| Compound | Symmetry | System | Functional | Remark | Result |
|---|---|---|---|---|---|
| HBr adsorbed on dried amorphous SiO2, with strained, exposed Si and 1.4 free OH per nm² | - | coverage 0.69 per nm², intact | r2SCAN+rVV10 | one small patch, and a learned potential made the glass; the surface is metastable, as it has a lower form | surface preparation energy (distortion to the adsorption geometry) 0.10 eV; adsorbate deformation energy 0.04 eV; adsorbate-surface interaction energy relative to the deformed fragments -0.60 eV; E_ads,nl (nonlocal dispersion part of the adsorption energy) -0.20 eV; adsorption ΔZPE 0.05 eV; harmonic wavenumber of the highest-frequency adsorbate mode 1932 cm^-1 |
| hcp Ru(11-20) with one adsorbed Ru atom per cell | - | A = 80 Å² per surface cell | r2SCAN | - | average length of the Ru–Ru bonds joining the added atoms to the substrate 2.55 Å |
| gaseous RuOBr | - | name: bromooxoruthenium | ωB97X-D3(BJ) | a ground state's spin is unsure | Hirshfeld charge of the ruthenium atom 0.55 e; Hirshfeld charge of the oxygen atom -0.31 e; Hirshfeld charge of the bromine atom -0.24 e; Ru Hirshfeld spin population 2.38; O Hirshfeld spin population 0.53; Br Hirshfeld spin population 0.09 |
| 4H-carborundum | - | F substitutional on C next to a P substitutional on Si (FC–PSi), lowest-energy configuration for each charge state | r2SCAN | not checked against measurements | lowest principal value of the force dipole tensor at defect charge q = +1, Fermi level at the top of the valence band (positive when it dilates the crystal) 0.1 eV; middle eigenvalue of the elastic dipole tensor, charge state +1, EF at the valence band maximum (positive for lattice expansion) 8.9 eV; maximum principal elastic dipole, charge +1, EF − E_VBM = 0 (positive for expansion) 16.1 eV |
| GeAsSe | Pnna | B in an interstitial position (B_i), dopant-favourable growth limit, μ_B − μ_B(elemental) = -0.22 eV | r2SCAN+rVV10 with HSE06 band edges | a lower state may be missing; the guest may have taken a host atom's site; not checked against measurements | ΔEf(q = +1) with the Fermi energy at the VBM 1.18 eV; defect formation energy E^f for a mid-gap Fermi level 2.31 eV |
| an extra Mo atom in hydrogenated amorphous carbon (a-C:H) with 36% H | - | charge 0, mean over cells | r2SCAN | not checked against measurements; the glass is a bond-switching model; an electronic state is unsure; a lower path may be missing | migration energy barrier to a distance of 10 Å, referenced to the lowest site 4.39 eV |
| bare W(110) | - | reaction Mo(MeCp)(CO)2(NO) → Mo(MeCp)(CO)(NO)* + CO* (Mo(MeCp)(CO)2(NO) = dicarbonyl(methylcyclopentadienyl)(nitrosyl)molybdenum) at a full inhibitor layer of (dimethylamino)trimethylsilane (bound by SiMe3(NMe2) → SiC5H14N* + ½ H2; 2.0 per nm²), 1.48 nm² cell | optB88-vdW//r2SCAN+rVV10 | not checked against measurements; from a constrained structure, not a true saddle; the inhibitors move aside, over an unknown barrier; the top may be a constrained point on the way into the layer | TS energy relative to separated reactants -0.04 eV; ETS(inhibited) − ETS(uninhibited), each at its best site 5.53 eV |
| CHCHNH2(ads) → CHCHNH(ads) + H(ads) on NiAl(110) with mixed Al/Ni termination | - | - | optB88-vdW//rev-vdW-DF2 | not checked against measurements | energy change of the surface reaction, each species adsorbed on its own -0.32 eV |
| Cl-passivated Si0.75Ge0.25(001)-(2×1) strained to the Si lattice constant (−1.0%) | - | reaction GeH4(g) + Cl* → H* + GeH3Cl(g) (exchange with a surface group; the two bonds swap partners) at a surface Si atom, lateral cell area of 2.36 nm² | RPBE//r2SCAN+rVV10 | not checked against measurements; one random arrangement of the alloy | activation barrier relative to the adsorbed state 2.04 eV; transition state energy with respect to the isolated reactants 2.15 eV; reverse activation barrier measured from the adsorbed final state 1.14 eV; energetic span of the reaction path, desorption included (largest rise from any state to a later one) 2.15 eV |
| zero-bias MIM junction of FE ZrO2(001) (Pca2_1) with Al(111) on both sides | - | 8-cation-layer monodomain film, abrupt interfaces, face-centered cubic aluminum strained to match, cubic fluorite as the polarization reference | LDA on r2SCAN+rVV10 geometries | not checked against measurements; the electrode is strained by up to 6.5% | normal component of the electric field within the film (negative if directed against the polarisation) 0.5 MV/cm |
| Si40C44H60 model of a-SiC:H at 42 at% H | - | reaction Si-H + HCl → Si-Cl + H2 of one molecule with one Si-H bond, at one 1.49 Å bond picked for a low transition state and for a low product, with the attacked Si bonded to 1 H and 3 C, and the leaving H to 1 Si | r2SCAN+rVV10 | not checked against measurements; the glass is a bond-switching model | reactant complex energy with respect to the isolated molecule and the empty glass 0.05 eV |
| amorphous InGaZnO4 | - | In atom (neighbours O at 2.11, 2.14, 2.17, 2.20 and 2.26 Å; nearest metal In at 3.22 Å; 4.85 Å from the defect) at an O vacancy (charge +1; the missing O was bonded to 2 In, 1 Ga and 1 Zn; nearest metals Ga at 1.7 Å, In at 2.4 Å, Zn at 2.6 Å, In at 2.8 Å and Zn at 3.2 Å) | HSE06 on r2SCAN geometries | not checked against measurements; a learned potential made the glass; this method's Ga and In couplings were 30 to 70% too small in two measured radicals; the isotropic part lacks core polarization; this form is never the stable one in HSE06 | a_iso(¹¹⁵In) 98.0 MHz; smallest-magnitude eigenvalue of the In-115 hyperfine matrix 96.0 MHz; ¹¹⁵In HFCC (intermediate-magnitude principal component) 96.0 MHz; largest-magnitude principal value of the ¹¹⁵In hyperfine tensor 102 MHz |
| gaseous Ga(C5Me5)Me | - | name: methyl(pentamethylcyclopentadienyl)gallium | binary-encounter-Bethe (BEB) theory on Hartree-Fock orbitals with an ωB97M-V threshold | not checked against measurements | kiz (Maxwellian, Te = 2 eV) 2.1e-15 m³/s; kiz (Maxwellian, Te = 3 eV) 1e-14 m³/s; kiz (Maxwellian, Te = 5 eV) 4.9e-14 m³/s; kiz (Maxwellian, Te = 10 eV) 2.2e-13 m³/s |
| heavily antimony-doped 3C-SiC (F-43m, doping concentration 3.0×10²¹ cm⁻³, 6.25% Si-site substitution) | - | periodically repeated neutral dopants, lattice constants fixed at the undoped r2SCAN values, no SOC | TASK on r2SCAN geometries | not checked against measurements | Fermi energy measured from the bottom of the conduction band in the dopant-free host with as many added electrons and a uniform neutralizing background 1.040 eV |
| In-Zn-O in the amorphous phase (In:Zn at. ratio 1:5) | - | Zn atom (neighbours O at 1.97, 1.99 and 2.01 Å; H at 1.67 Å; nearest metal Zn at 3.00 Å; 1.67 Å from the defect) at interstitial H (charge 0; as H on metal; nearest metals Zn at 1.7 Å, Zn at 1.7 Å, In at 2.8 Å, Zn at 3.0 Å and In at 3.0 Å) | HSE06 on r2SCAN geometries | a learned potential made the glass; the structure isn't a minimum in HSE06; this form is never the stable one in HSE06 | s-orbital spin population in the atom's PAW sphere -0.009 electrons; atomic p spin population (PAW sphere) 0.011 electrons; d-projected spin population within the atomic PAW sphere 0.032 electrons |
| cobalt disilicide (CoSi2) | Fm-3m | CaF2-type, tensile loading along [111] at a fixed hydrostatic tensile stress of 2 GPa, remaining stresses relaxed, σ and ε referenced to the hydrostatic state | r2SCAN | the structure may change to another form before the highest stress | ΔV/V0 at 9.4% tensile strain 3.3 %; ΔV/V0 at 10% tensile strain 3.5 %; ΔV/V0 at 12.5% tensile strain 4.8 %; ΔV/V0 at 15% tensile strain 6.3 %; ΔV/V0 at 17.5% tensile strain 7.8 %; ΔV/V0 at 20% tensile strain 9.3 % |
| nickel monosilicide (NiSi) | Pmmn | axes labelled so that a is shorter than b | HSE06 | not checked against measurements | spin-summed Fermi surface area 22.6 Å⁻²; ⟨vF⟩ 8.81 ×10⁵ m/s; density of states at the Fermi level 0.198 states/(eV atom) |
| single Ru adatom on the Mo_0.75Mg_0.25 top layer of Mo(110) | - | - | r2SCAN+rVV10 | the added element's arrangement is assumed | energy change when the adatom swaps with a surface atom -0.993 eV |
| clean Cu(111) | - | MoO2Cl2 adsorbed on a full inhibitor layer of acetylacetone (enol) (bound by Hacac → C5H7O2* + ½ H2; 2.7 per nm²), less one molecule per cell,, 1.48 nm² surface unit cell, gas-phase pressure of 10 Pa | transition-state theory on r2SCAN+rVV10 | not checked against measurements; with estimated vibrations | log10 of the equilibrium fractional coverage of the molecular (non-dissociated) precursor state at 400 °C, ignoring its reactions -0.1 |
| rhombohedral LaAlO3 | R-3c | interstitial H next to interstitial H, in its lowest form at each charge | HSE06 | rough, as the host's stress is far from linear; not checked against measurements | Fermi level above EV at which the stable charge state changes between +2 and 0, for a hydrostatic volume change of -1.5% 3.367 eV; Fermi level above EV at which the stable charge state changes between +2 and 0, for a hydrostatic volume change of +1.5% 3.372 eV; thermodynamic transition level ε(+2/0) relative to the valence band maximum under +2% biaxial strain in the (001) plane 3.377 eV |
| H-occupied O vacancy in amorphous In-Ga oxide with In:Ga = 1:5 | - | H bound to a pair of Ga atoms at distances of 1.60 and 1.94 Å, q = +1, no O closer to H than the one at 2.30 Å | r2SCAN | a learned potential made the glass; this method's wavenumbers just missed their lab check | highest harmonic vibrational frequency of H 1803 cm^-1; net charge on H by Bader partitioning -0.48 e |
| the reaction AlFI* → AlF* + I* on Al/Rh-terminated RhAl(110) | - | - | rev-vdW-DF2 | DFT didn't follow the whole path | Al–I distance in the transition state, breaking bond 2.73 Å; imaginary frequency of the transition state (magnitude, rigid slab) 25 cm^-1; net charge on the adsorbate at the saddle point (Bader partitioning) 0.59 e; E_ZPE(TS) − E_ZPE(IS) 0.00 eV |
| reaction Ru(acac)2(CO)2* → Ru(acac)2(CO)* + CO* on Al-terminated RuAl(100) precovered with 1.9 acac per nm² | - | 1.61 nm² cell, acac: acetylacetonate | optB88-vdW//rev-vdW-DF2 | the same calculation in rev-vdW-DF2 missed its lab check on clean surfaces' barriers; the barrier may be too high, as the path starts above the reactants' lowest state; the saddle has no imaginary mode on a rigid slab; the clean surface was searched harder than the layer; it binds differently on the clean surface | ΔETS relative to the clean surface (gas-phase reference for both) 0.10 eV |
| wurtzite AlN | P63mc | Ba on Al's site | HSE06 | a further charge may be stable; not checked against measurements | lower end of the stable charge-state range -1 e |
| diamond cubic elemental silicon | Fd-3m | Si-vacancy-assisted migration of Si-site N, path: the lowest for long-range travel, charge 0 | r2SCAN | - | migration barrier 3.06 eV |
| amorphous oxide with a metal composition of In:Ga:Zn = 5:1:6 | - | hydroxyl's O at interstitial H (charge -1; with two electrons trapped on metals) | r2SCAN ΔSCF | a learned potential made the glass; without the cell's charged background, about 0.2 eV higher per unit of positive charge; most sites may ionize in a larger cell; some sites aren't minima in HSE06; most sites include a lasting rearrangement of the glass; most sites are probably less stable than at charge +1 | mean O 1s core-level binding-energy shift over 16 sites (relative to the O mean in the defect-free film) 1.11 eV; O 1s chemical shift with respect to the average O 1s binding energy in the defect-free film, lowest of 16 sites 0.31 eV; O 1s chemical shift with respect to the average O 1s binding energy in the defect-free film, highest of 16 sites 2.41 eV; O 1s core-level binding energy shift relative to the O average in the defect-free film, averaged over the 4 sites bonded to 2 In and 1 Zn 1.28 eV; O 1s core-level binding energy shift relative to the O average in the defect-free film, averaged over the 5 sites bonded to 1 In and 1 Zn 0.55 eV; O 1s core-level binding energy shift relative to the O average in the defect-free film, averaged over the 4 sites bonded to 1 In and 2 Zn 1.71 eV |
| gas-phase reaction CH3CH2OH + Si(NH2)(OSiH3)3 → NH3 + Si(OSiH3)3(OCH2CH3) | - | second reactant: a molecular model of an amino group on oxide; surface modeled: silicon oxynitride | ωB97X-D3(BJ) | - | entropy of activation at 298 K with respect to the free reactants (singlet channel, 1 bar standard state) -219.8 J/(mol K); ZPE(TS) − ΣZPE(isolated reactants) for the singlet path 2.0 kJ/mol |
| gaseous ReI2 | - | name: rhenium diiodide | binary-encounter-Bethe (BEB) theory on Hartree-Fock orbitals with an ωB97M-V threshold | not checked against measurements; Hartree-Fock's electronic state may differ from DFT's | kiz (Maxwellian, Te = 2 eV) 8.7e-16 m³/s; kiz (Maxwellian, Te = 3 eV) 6e-15 m³/s; kiz (Maxwellian, Te = 5 eV) 3.3e-14 m³/s; kiz (Maxwellian, Te = 10 eV) 1.4e-13 m³/s |
| gaseous Cu(acac)(C2H4) | - | acac: acetylacetonato | PBE0-D3(BJ) | - | Cu-O bond distance, center to ligand 1.917 Å; Cu-C bond distance, center to ligand 1.963 Å; intrinsic atomic orbital partial charge on the central copper 0.94 e; QTAIM charge on the central Cu 0.78 e |
| Mg,O-codoped wurtzite AlN with 2.08% of the cation sites occupied by Mg and 2.08% of the anion sites by O | - | stress-free, single Al47MgN47O special quasirandom structure, collective polarization reversal through the hexagonal-BN-like intermediate | PBEsol | not checked against measurements | ferroelectric switching barrier 183.2 meV per formula unit; ΔE between final and initial polarization states, E_final − E_initial, with dopants kept on their original sites 0.0 meV per formula unit |
| the reactant complex of the gas-phase ligand exchange MoO2F2 + Al(C2H5)3 → MoO2(C2H5)F + Al(C2H5)2F | - | singlet | ωB97X-D3(BJ) | - | distance between the Al and F atoms that become bonded in the reaction 3.59 Å; MBO(Al–F) for the bond formed during the reaction 0.00 |
| Si-N bond breaking in silicon nitride (modeled by the cluster Si(OH)3-NH2) by an aqueous etchant of HF plus HCl | - | microsolvated by 3 additional H2O, c(preassociated etchant) = 1 mol/L, associative path | ωB97M-V/C-PCM//B3LYP-D4 | this method missed its lab check | G_rel of the reactant complex (RC) at 25 °C, with the infinitely separated reactants set to zero -36.5 kJ/mol; ΔG_TS1 referenced to the separate reactants (Si–F bond making and H transfer, T = 25 °C) -21.0 kJ/mol; Gibbs free energy of the intermediate (adduct) relative to the separated reactants at 25 °C -56.0 kJ/mol; ΔG of TS2 vs. separated reactants (Si–N cleavage, 25 °C) -46.3 kJ/mol; Gibbs free energy of the product complex relative to the separated reactants at 25 °C -126.0 kJ/mol |